DFT results

At the DFT (LDA) level, orthorhombic SnSc4Se3 (space group Cmmm, orthorhombic) (at the lattice parameters of Sc4GeSe3) shows a density of states within about 0.2 eV of the Fermi energy of 0.452 states/eV per atom. According to PET-OMAD-S (machine-learned potential), tetragonal AlMo4Ti5 (space group P4/mmm, tetragonal) has a compression modulus of 147 GPa. According to DFT (PBEsol), orthorhombic AuCu2Ag5 (space group Pmm2, orthorhombic) has a density of states within about 0.4 eV of the Fermi energy of 0.279 states/eV per atom. According to DFT (r2SCAN), cubic In7Mg (space group Fm-3m, cubic) has a unit-cell parameter a of 9.315 Å, a mass density of 6.805 g/cc and an average nearest-neighbor distance of 3.293 Å.